Simulation summary

Within r2SCAN, rhombohedral Ga$_{2}$Pt$_{3}$Mg$_{2}$ (#166) is found to have a DOS(E$_{F}$) (with SOC) of 0.21 per eV per atom.
Within r2SCAN, rhombohedral AlPtPdLa (#160) is found to have a number of electrons in occupied 5d states per La atom of 2.0, an occupied La 5d band centre relative to E$_{F}$ of -2.69 eV, a number of electrons in occupied 4f states per La atom of 0.2, an occupied La 4f band centre relative to E$_{F}$ of -2.28 eV, a number of electrons in occupied 4d states per Pd atom of 9.3 and an occupied Pd 4d band centre relative to E$_{F}$ of -3.47 eV.
Within r2SCAN + spin-orbit coupling, monoclinic TlTeS$_{3}$ (#12) is found to have a magnitude of the valence-band spin splitting of 0.00 meV, a valence-band linear Rashba/Dresselhaus spin-splitting coefficient of 0.00 eV Å, a CB spin splitting of 0.00 meV and a conduction-band spin-splitting constant α of 0.00 eV Å.
triclinic C$_{16}$H$_{10}$BrF$_{3}$N$_{2}$O (#2) was studied in r2SCAN+rVV10, where its m$_{e}$* at 2° from b equals 6.9 mₑ and its conduction-band effective mass at 12° from the a axis equals 43 mₑ.
tetragonal ScLaP (#129) was studied in r2SCAN, where its average Bader volume per La atom equals 26.9 Å3, its average Bader volume per Sc atom equals 13.4 Å3 and its average Bader volume per P atom equals 30.7 Å3.
Within r2SCAN+rVV10, monoclinic ZrN$_{2}$H$_{4}$F$_{2}$ (#12) is found to have a minimum nitrogen–hydrogen bond distance d$_{min}$ of 1.02 angstrom, a minimum hydrogen–fluorine bond distance d$_{min}$ of 1.95 angstrom and a minimum zirconium–fluorine bond distance d$_{min}$ of 1.98 angstrom.
NaVF4 (P21/c) was studied in r2SCAN+U, where its calculated E$_{g}$ equals 1.66 eV.
Within r2SCAN, tetragonal Zr$_{2}$P$_{3}$S (#99) is found to have a bulk resistivity times mean free path along the axis where the product is largest of 262 ×10⁻¹⁶ Ω m².
Ni6InAs (P4/mmm) was studied in HSE06, where its largest magnitude of the magnetisation integrated over one Ni-centred atomic sphere equals 0.82 Bohr magnetons.
Within r2SCAN, tetragonal Zn$_{15}$AgPd$_{4}$ (#123) is found to have a number of electrons in occupied 4d states per Pd atom of 9.6, an occupied Pd 4d band centre relative to E$_{F}$ of -3.63 eV, a number of electrons in occupied 4d states per Ag atom of 9.8, an occupied Ag 4d band centre relative to E$_{F}$ of -5.76 eV, a number of electrons in occupied 3d states per Zn atom of 10 and an occupied Zn 3d band centre relative to E$_{F}$ of -7.88 eV.
orthorhombic Pr$_{2}$CN$_{3}$Br (#65) was studied in r2SCAN, where its effective hole mass along the crystallographic c axis equals 0.57 mₑ, its m$_{h}$* (∥ b) equals 2.7 mₑ and its m*$_{h}$,a equals 4.3 mₑ.
Within r2SCAN+rVV10, Fe4S5 (P4/n) is found to have a pressure derivative of the band gap of -71.8 meV/GPa, a calculated band gap volume deformation potential of 1.62 eV, a calculated logarithmic volume derivative of the minimum direct bandgap of 1.62 eV, a logarithmic volume derivative of the magnetic moment of 0.25 and a B of 22.5 GPa.
trigonal In$_{2}$Pd$_{2}$Sc (#164) was studied in r2SCAN, where its ε$_{1}$ at 633 nm equals 2.6 and its imaginary permittivity ε″ at 633 nm equals 21.
cubic Cu$_{3}$Ag$_{4}$BaF$_{12}$ (#204) was studied in HSE06, where its calculated E$_{g}$ equals 3.07 eV.
Within r2SCAN, orthorhombic IrRhCa (#74) is found to have a lightness (L*) of 87, a CIE 1976 a* coordinate of 2, a colour coordinate b* of 1 and a chroma in the CIE L*a*b* colour space of 2.
Sr4SbAsN (Cmcm) was studied in r2SCAN+rVV10, where its J$_{s}$ equals 0.025 T and its electron spin polarisation at ε$_{F}$ equals -22 %.
Within r2SCAN, hexagonal silver(I) fluoride (#194) is found to have an energy separation between the two highest valence bands of 0.02 eV.
orthorhombic Ir$_{3}$Ni$_{2}$V$_{3}$ (#71) was studied in r2SCAN, where its bulk resistivity times mean free path along the axis where the product is largest equals 32.3 ×10⁻¹⁶ Ω m².
tetragonal GaAuZr$_{4}$ (#124) was studied in r2SCAN, where its width of the hyperbolic region equals 0.00 eV and its mean interband ε″ (800–2500 nm) equals 42.
Within r2SCAN, rhombohedral In$_{17}$Sr$_{2}$ (#166) is found to have a mean atomic volume of 27.7 A^3/atom.
Within r2SCAN, monoclinic PdCa$_{2}$As$_{2}$ (#12) is found to have a reflectivity (450 nm) of 39 %, a reflectivity (550 nm) of 42 %, a reflectivity (633 nm) of 40 % and a reflectivity (650 nm) of 40 %.
Within r2SCAN, ScHf2In3 (P4/mmm) is found to have a logarithmic volume derivative of the magnetic moment of 0.85 and a B of 94.0 GPa.
cubic WGdRaKO$_{6}$ (#216) was studied in r2SCAN, where its E$_{f}$ equals -2.92 eV/atom.
Within r2SCAN+rVV10, KTlPuCl6 (P-31c) is found to have an absolute value of the spin moment μ$_{S}$ at the Pu site (SOC included) of 3.67 Bohr magnetons and a total spin moment M$_{spin}$ with spin–orbit coupling (SOC) of 3.85 μB per formula unit.